Task: estimate the rev-vdW-DF2 result for orthorhombic Ag$_{2}$FeVS$_{4}$ [Amm2] (lattice fixed to that of Ag$_{2}$FeSnS$_{4}$).
Answer: magnetic moment 0.13 μB per atom

Task: estimate the G0W0+BSE result for wurtzite beryllium sulphide.
Answer: binding energy of the lowest direct exciton 0.512 eV and refractive index at 589 nm with excitons 2.339

Task: estimate the DFT-LDA result for monoclinic Mg$_{2}$RhAlIn$_{2}$ [C2/m].
Answer: density of states within about 0.4 eV of the Fermi level 0.376 states/eV per atom

Q: What does rVV10 give for PbSnS2 [Pmc21]?
A: The formation energy is -0.65 eV per atom.

Task: estimate the mBEEF result for trigonal HfZr$_{2}$S$_{5}$Se [P3m1].
Answer: hole mass (harmonic mean over directions) 0.369 m_e

Task: estimate the HSE06 hybrid DFT result for monoclinic wolframite-type copper(II) tungstate ((010) biaxial strain, ε = +2%) (remark: not the ground state; doubtful: two programs disagree under PBEsol).
Answer: lattice constant b 5.423 Å, lattice constant c 5.188 Å, mean distance to the nearest neighbour 1.857 Å, shortest distance from W to its first shell of neighbours 1.764 Å, longest distance from W to its first shell of neighbours 2.127 Å and strain normal to the (010) plane -1.518 %

Task: estimate the HSE06+D3(BJ) result for HfSe3 [P21/m] (-1.5% uniaxial strain along [010]).
Answer: volume 22.0 Å³ per atom

Q: What does TM give for rhombohedral VRuCoSi$_{3}$ [R3m]?
A: The calculated band gap is 0.00 eV.

Task: estimate the DFT-LDA result for rhombohedral Au$_{2}$AgSi [R$\bar{3}$m].
Answer: density of states within about 0.2 eV of the Fermi level 0.319 states/eV per atom and mean Fermi velocity 9.164 10⁵ m/s

Q: What does LDA+U give for orthorhombic perovskite barium titanium oxide?
A: The calculated smallest direct gap is 3.071 eV.
When BaTiO3 (tetragonal, P4mm) is measured, the smallest direct gap is 3.13 eV (single crystal, 298 K, from k^2 extrapolation, optical absorption edge).

Task: estimate the r2SCAN meta-GGA result for kesterite AZTS.
Answer: lowest optical phonon at the zone centre (negative if imaginary) 32.25 cm⁻¹

Task: estimate the DFT (PBEsol) result for ScTi5 [P-62m] (on the lattice of ScZr5).
Answer: lowest optical phonon at the zone centre (negative if imaginary) -77.65 cm⁻¹

Task: estimate the rMS-RPBEl result for rhombohedral Ga$_{4}$AlN$_{5}$ [R3m].
Answer: electron effective mass 0.18 electron masses

Q: What does r2SCAN meta-GGA give for tetragonal RhIr$_{2}$Mg$_{3}$ [P4/mmm] (remark: without LO-TO splitting)?
A: The highest zone-center phonon is 328 cm⁻¹.

Task: estimate the AK13 result for tetragonal AgAuCdSiS$_{4}$ [I$\bar{4}$].
Answer: hole mass (harmonic mean over directions) 1.140 m_e

Q: What does HSE06 hybrid DFT give for SnGe3Si6 [R3m] (+2.4% biaxial strain in the (0001) plane)?
A: The calculated smallest direct gap is 0.612 eV, the energy relative to the unstrained cell is 14.87 meV/atom and the mean in-plane stress, positive in tension is 4.287 GPa.